Simulation summary

In2Al5GeSb6 [P1, triclinic], dopants close together / DFT (PBEsol) (remark: doubtful) / total spin moment per cell: 0.221 μB / maximum site-projected spin moment: 0.040 μB / pair interaction energy (negative = attractive): 0.090 eV
W2GeSi3 [P21/m], As substituting for Ge, 1 in 4 / hybrid DFT (HSE06) / DOS near EF (about ±0.4 eV): 0.145 states/eV per atom
Mn3FeP2 [Pm, monoclinic], copper dopant on an iron site (CuFe), substituted fraction x = 1/4 / r2SCAN+rVV10 (remark: doubtful) / maximum site-projected spin moment: 3.647 μB
Cd2SnPbP4 [I-4] / hybrid DFT (HSE06) / electron effective mass: 0.05 m_0
Mn3Ir [Fm-3m] / PBEsol+DMFT / largest paramagnetic-state d-shell local moment at long times: 3.732 μB / maximum equal-time d-shell moment: 3.869 μB
NaO2Cl [C2/c, monoclinic], (010) slab, slab thickness = 12.9 Å / HISS / conduction band minimum below the vacuum level: 0.77 eV
ordered WS0.5Se1.5 [P3m1, trigonal], antimony dopant on a tungsten site (SbW) (site 4 of 4), substituted fraction x = 1/12 / hybrid DFT (HSE06) / calculated occupied-unoccupied gap: 0.000 eV
Sr2Zn3O5 [Immm, orthorhombic], (010) slab, slab thickness = 4.2 Å / HSE12s (remark: doubtful: it includes the strain energy of another functional's geometry) / surface energy per unit area: 0.74 J/m2
SrZnOTe [P6_3mc, hexagonal], (11-20) slab, slab thickness = 8.3 Å / r2SCAN+D4 / conduction band minimum below the vacuum level: 1.94 eV
La2Ni4AuSb3 [P-4m2, tetragonal] / vdW-DF2 / DOS near EF (about ±0.4 eV): 0.598 states/eV per atom
CoRe2O8 [P-3, trigonal] / TM / DOS near EF (about ±0.4 eV): 0.219 states/eV per atom / spin polarization P close to the Fermi level: -99.95 % / maximum site-projected spin moment: 2.623 μB
AuCu2 [P63/mmc], Ag substituting for Au, 8.33% Ag / DFT (r2SCAN) / lattice constant a: 4.883 Å / cell length c: 7.808 Å / mean distance between the dopant and its 16 nearest neighbours: 2.869 Å / volume change per atom: 0.026 %